* ZrS2Br2 (P-1): r2SCAN+D3(BJ) hole effective mass (harmonic mean over directions) 1.665 m0
* FrRbK2Br3Cl (Pm): DFT (r2SCAN) (remark: doubtful) hole effective mass (harmonic mean over directions) 2.816 m0
* YSc2N3 (Cmcm): DFT (r2SCAN) hole effective mass (harmonic mean over directions) 0.364 m0
* RbCdBiCl6 (P312): DFT (LDA) hole effective mass (harmonic mean over directions) 3.421 m0
* MgMoO4 (P4/nbm): DFT (LDA) (remark: doubtful) hole effective mass (harmonic mean over directions) 1.748 m0
* Al2Si2O7 (P21/c): DFT (r2SCAN) (remark: doubtful) hole effective mass (harmonic mean over directions) 3.112 m0
* CdSbAsO5 (P-1): DFT (r2SCAN) hole effective mass (harmonic mean over directions) 1.537 m0, 50th-percentile optical transition energy 7.835 eV
* CdZn4S3Te2 (Imm2): DFT (LDA) hole effective mass (harmonic mean over directions) 0.505 m0
* CdSnS2 (P63mc): DFT (PBEsol) hole effective mass (harmonic mean over directions) 0.916 m0, shear modulus (VRH average) 10.99 GPa, Hill-averaged Young's modulus 30.25 GPa, elastic stiffness c11 51.13 GPa, elastic stiffness c12 35.69 GPa
* LaBiPbSnO6 (R3): DFT (PBEsol) (remark: doubtful: two programs disagree under PBEsol) hole effective mass (harmonic mean over directions) 3.291 m0
* SrMg3SnN4 (Cm): DFT (PBEsol) (remark: doubtful) hole effective mass (harmonic mean over directions) 1.120 m0
* GeSiS3 (P2_1/c): DFT (r2SCAN) hole effective mass (harmonic mean over directions) 3.402 m0
* Cu4Mg2TiSnS2Te6 (Cm): DFT (PBEsol) hole effective mass (harmonic mean over directions) 0.271 m0, ΔH_mix relative to Cu2MgSnSTe3 (Cm) and Cu2MgTiSTe3 (Cm) 2.565 meV/atom
* VSe2H (R3m): DFT (LDA) hole effective mass (harmonic mean over directions) 2.887 m0
* HgVO3 (P-1): rev-vdW-DF2 (remark: doubtful) hole effective mass (harmonic mean over directions) 0.968 m0
* MgZnSn2P4O16 (C2/m): DFT (PBEsol) hole effective mass (harmonic mean over directions) 1.928 m0, ΔH_mix relative to MgSnP2O8 (C2/m) and ZnSnP2O8 (C2/m) 0.621 meV/atom
* Bi3SbS2Te4 (Pm): DFT (LDA) (remark: doubtful: the gap is so narrow that the bands may be inverted) hole effective mass (harmonic mean over directions) 0.187 m0
* CsAsH2 (Cm): SCAN+rVV10 (remark: doubtful) hole effective mass (harmonic mean over directions) 2.203 m0
* ordered In0.5Ga0.5Se (P3m1): r2SCAN+D3(BJ) hole effective mass (harmonic mean over directions) 0.248 m0
* Mg4ZnCdO6 (C2): DFT (PBEsol) hole effective mass (harmonic mean over directions) 0.925 m0, shear modulus (VRH average) 90.15 GPa, Hill-averaged Young's modulus 227.6 GPa, highest Gamma-point phonon wavenumber of the calculated cell 558.7 cm^-1, ΔH_mix relative to Mg2ZnO3 (C2/c) and Mg2CdO3 (C2/c) 9.493 meV/atom, νH 0.262
* Li4Al3GaSe8 (I-4m2): DFT (PBEsol) (remark: doubtful) hole effective mass (harmonic mean over directions) 0.999 m0
* SiO2 (P212121): DFT (r2SCAN) hole effective mass (harmonic mean over directions) 1.857 m0
* YInSe2 (R3m): DFT (r2SCAN) hole effective mass (harmonic mean over directions) 0.255 m0
* Pb4Hg4Se7S (P3m1): DFT (PBEsol) hole effective mass (harmonic mean over directions) 0.623 m0, ΔH_mix relative to PbHgS2 (P3m1) and PbHgSe2 (P3m1) 5.680 meV/atom
* InGa2Al3Sb4P2 (P1): mBJ hole effective mass (harmonic mean over directions) 0.282 m0
* Cd5S3Te2 (R3m): DFT (r2SCAN) (remark: doubtful: the gap is so narrow that the bands may be inverted) hole effective mass (harmonic mean over directions) 0.239 m0
* InS (Cmcm): rev-vdW-DF2 hole effective mass (harmonic mean over directions) 0.199 m0
* In3Ga5Al2P6As4 (C2): DFT (LDA) hole effective mass (harmonic mean over directions) 0.148 m0
* AuSbTe (C2/c): DFT (PBEsol) hole effective mass (harmonic mean over directions) 0.178 m0
* Pb2TeO5 (C2/m): AK13 hole effective mass (harmonic mean over directions) 1.752 m0
* ZnCo3Te4O12 (P-1): DFT (r2SCAN) (remark: not the ground state) hole effective mass (harmonic mean over directions) 3.724 m0, shear modulus (VRH average) 51.64 GPa, Hill-averaged Young's modulus 131.6 GPa, maximum local spin moment 2.634 μ_B, ΔH_mix relative to CoTeO3 (Pnma) and ZnTeO3 (Pnma) 0.140 meV/atom, νH 0.274
* TlHgInBr3Cl3 (P1): DFT (PBEsol) hole effective mass (harmonic mean over directions) 0.941 m0, shear modulus (VRH average) 4.63 GPa, Hill-averaged Young's modulus 12.58 GPa, ΔH_mix relative to TlHgInCl6 (P312) and TlHgInBr6 (P312) -2.326 meV/atom, νH 0.359, polycrystalline shear wave velocity 0.963 km/s